Calculated properties

Zn6IrCa2 [#164] | GGA-PBEsol | enthalpy of formation: -0.29 eV/atom